According to HSE06, with r2SCAN's spin-orbit correction, arsenopyrite (FeAsS) has a calculated photodiode E_g of 1.30 eV. At the r2SCAN+rVV10 level, Sn2AgAs3 (010) (Cc) shows a WF of 4.7 eV. At the r2SCAN+U level, NaCuO2 (C2/m) shows a volumetric mass density of 4.34 g/cm³ and an energy above the convex hull of competing phases of -63 meV atom⁻¹. At the r2SCAN level, VSr2N3 (C2/c) shows a lattice thermal conductivity along the a axis at room temperature from the Boltzmann transport equation with r2SCAN of 2.16 W/(m K), a lattice thermal conductivity along the b axis at room temperature (BTE, r2SCAN) of 1.47 W/(m K), a κ_ph ∥ c (300 K, BTE, r2SCAN) of 1.57 W/(m K), a phonon MFP at 50% of cumulative κ_L at room temperature from the Boltzmann transport equation with r2SCAN of 3.6 nm, a Tr(κ_L)/3 of the isotopically pure material at room temperature (BTE, r2SCAN functional) of 1.74 W/(m K) and a 4-phonon to total scattering rate ratio for heat-carrying modes (phonon BTE, r2SCAN, 300 K) of 20.5 %. According to r2SCAN, the (011) surface of La3As2Cl (Immm) has a γ_surf of 0.7 J m-2. According to r2SCAN+rVV10, MgCaF4 (C2/c) has an E_f of -4.1 eV atom⁻¹. According to r2SCAN, Mg2Rb2Si2O7 (P-31m) has a shear modulus G of 77 GPa and an E of 190 GPa. At the Meep, on r2SCAN level, Ti2Bi (I4/mmm) shows an extinction ratio of the wire grid at 248 nm of 32.0 dB and a wire-grid transmittance T at λ = 248 nm of 49 %.